trigonal Ba$_{10}$HgPtV$_{6}$O$_{24}$ (P3, No. 143) was studied in r2SCAN+U, where its energy above the lowest-energy combination of other phases equals 37 meV/atom. Within r2SCAN+U, TlCuO (C2/c) is found to have an energy above the lowest-energy combination of other phases of 12 meV/atom. Within r2SCAN+rVV10, orthorhombic KBa$_{2}$SrPOTe (Imm2, No. 44) is found to have an energy above the lowest-energy combination of other phases of 63 meV/atom. Within r2SCAN, BaPb14Ti16SnO48 (P4mm) is found to have an energy above the lowest-energy combination of other phases of 10 meV/atom. Within r2SCAN, ZrSnO4 (Pmmm) is found to have an energy above the lowest-energy combination of other phases of 40 meV/atom. Within r2SCAN, tetragonal pentatitanium trisilicide (I4/mcm, No. 140) is found to have an energy above the lowest-energy combination of other phases of 27 meV/atom and an electronic DOS g(E$_{F}$) of 0.58 per eV per atom. Within r2SCAN, Hf4Zr6Co9AuSn2Bi8 (P-4) is found to have an energy above the lowest-energy combination of other phases of 9 meV/atom. BeGaBO4 (I-4) was studied in r2SCAN, where its energy above the lowest-energy combination of other phases equals 23 meV/atom. Within r2SCAN+rVV10, monoclinic TlCu$_{2}$VTe$_{4}$ (Cc, No. 9) (remark: with spin-orbit coupling) is found to have an energy above the lowest-energy combination of other phases of 53 meV/atom. Within r2SCAN+rVV10, tetragonal Ga$_{8}$Sn$_{3}$Te$_{17}$ (P4, No. 75) is found to have an energy above the lowest-energy combination of other phases of 31 meV/atom. Within r2SCAN, orthorhombic potassium chromium trifluoride (Pnma, No. 62) is found to have an energy above the lowest-energy combination of other phases of 67 meV/atom. Heusler Ru$_{2}$TiSn (Fm$\bar{3}$m, No. 225) was studied in r2SCAN+rVV10, where its energy above the lowest-energy combination of other phases equals -145 meV/atom.